First-principles data

Q: What does r²SCAN give for BaSrAg3 (#63)?
A: The electron occupation of the 5p subshell per barium atom is 6.0, the centroid of the occupied Ba 5p PDOS (E_F = 0) is -14.20 eV, the electron occupation of the 4d subshell per silver atom is 9.9 and the centroid of the occupied Ag 4d PDOS (E_F = 0) is -4.93 eV.

Q: What does r²SCAN give for GeNb3O6 (#193)?
A: The electron occupation of the 2p subshell per oxygen atom is 4.8 and the centroid of the occupied O 2p PDOS (E_F = 0) is -4.73 eV.

Task: estimate the r²SCAN result for Sc8MgAg2 (#12).
Answer: electron occupation of the 3d subshell per scandium atom 1.9, centroid of the occupied Sc 3d PDOS (E_F = 0) -0.94 eV, electron occupation of the 4d subshell per silver atom 9.7 and centroid of the occupied Ag 4d PDOS (E_F = 0) -5.29 eV

Task: estimate the r²SCAN result for BaMgZnGe2 (#119).
Answer: electron occupation of the 5p subshell per barium atom 6.0, centroid of the occupied Ba 5p PDOS (E_F = 0) -13.97 eV, electron occupation of the 3d subshell per zinc atom 10, centroid of the occupied Zn 3d PDOS (E_F = 0) -7.69 eV, electron occupation of the 4s subshell per germanium atom 1.7 and centroid of the occupied Ge 4s PDOS (E_F = 0) -8.73 eV